Calculations on random substitution of tungsten by hafnium in tungsten (Im$\bar{3}$m, No. 229) (concentration of 12.0 per 100 host sites) with r²SCAN on PBEsol geometries yield a N(E$_{F}$) of 0.37 states/(eV atom).